DFT results

Crystal	Symmetry	System	Functional	Remark	Result
one rhodium atom incorporated on the molybdenum sublattice of Mo3Si at 0.6 Å below the silicon-terminated (110) face	-	-	rev-vdW-DF2	-	height of Rh relative to the top atomic plane of the clean surface -0.59 Å; Rh off-centering distance 0.21 Å; distance from the rhodium atom to its nearest silicon neighbor 2.51 Å; distance from the rhodium atom to its nearest molybdenum neighbor 2.64 Å; Bader charge of the rhodium atom -0.55 e; maximum relaxation distance of any host atom 0.06 Å
β-Ga2O3	C2/m	Al on Ga's site next to Zn on Ga's site, charge 0, spin 1/2, on the Ga site with 4 O at a mean 1.84 Å and the Ga site with 6 O at a mean 2.00 Å, about C1 symmetry, nucleus: Ga with 4 O at 1.81 to 1.91 Å, 1.91 Å from the atom with the most spin	DD-PBE0 on HSE06 geometries	-	CQ(⁶⁹Ga) 29.9 MHz; N↑ − N↓ in the atom's Voronoi cell -0.006 electrons
hydrogenated amorphous silicon carbide (SiC:H) with 42% H (modelled as Si40C44H60)	-	reaction Si-C + CH3OH → Si-OCH3 + H-C of one molecule with one Si-C bond, at one 1.88 Å bond picked for a low transition state, with the attacked Si bonded to 4 C, and the leaving C to 4 Si at angles of 85°, 119° and 137° to the bond, with the molecule beside it, before it reacts	r2SCAN+rVV10	the glass is a bond-switching model	Si(attacked)–C(leaving) distance 1.88 Å; interatomic distance from the attacked Si center to the O of the reacting molecule 5.11 Å; separation between the incoming molecule's O and the transferred H 0.97 Å; distance of the transferred hydrogen atom from the leaving carbon atom 5.74 Å
a shorted capacitor of polar (Pca21) HfO2 (001) between W(110) electrodes	-	8 cation planes thick, bcc W strained to fit the film, abrupt single-domain model, polarization counted from cubic fluorite, with 1 O removed for each outermost cation at its top interface, polarized away from the top interface	r2SCAN+rVV10	not checked against measurements	out-of-plane polarization Pz of the film's central structure, evaluated at zero field with cubic fluorite as the reference 59.9 μC/cm²; D-field in the middle of the film 61.6 μC/cm²; out-of-plane strain ε33 at the film's midplane (reference: bulk at the same in-plane lattice) -0.3 %; average out-of-plane polar displacement of cations relative to anions in the bulk 0.29 Å